Simulation summary

Rb2CoF4 (space group I4/mmm), (001) surface, ending in RbF over CoF2
functional: r2SCAN+U
local magnetic moment of the topmost Co atoms: 2.62 μ_B

TiNiIrPt (space group Pmmm), (001) surface, ending in half a plane of NiPt over TiIr
functional: DFT (r2SCAN)
local magnetic moment of the topmost Ni atoms: 0.69 μ_B

Cr23C6-type B₆Co₂₃, (111)-oriented surface, top layer 3 Co, then 3 Co and 3 B
functional: DFT (r2SCAN)
local magnetic moment of the topmost Co atoms: 1.78 μ_B

CaCoO₆Si₂ pyroxene, (010)-oriented surface, top layer half a plane of O, then Ca
functional: r2SCAN+U
local magnetic moment of the topmost Co atoms: 2.49 μ_B

B₄Mn₂Ta (space group Immm, no. 71), (001)-oriented surface, top layer Mn, then B
functional: DFT (r2SCAN)
local magnetic moment of the topmost Mn atoms: 3.37 μ_B

Co₄GaY₄ (space group C2/m, no. 12), (001)-oriented surface, top layer half a plane of Ga, then Co
functional: DFT (r2SCAN)
local magnetic moment of the topmost Co atoms: 1.48 μ_B

La₂MgO₆Ru (space group R-3, no. 148), (10-14)-oriented surface, top layer 2 O, then La₂MgRuO₂
functional: DFT (r2SCAN)
local magnetic moment of the topmost Ru atoms: 1.00 μ_B

U2Co2Al (space group P4/mbm), (201) surface, ending in Co over U
functional: DFT (r2SCAN)
local magnetic moment of the topmost Co atoms: 0.57 μ_B
local magnetic moment of the topmost U atoms: 2.17 μ_B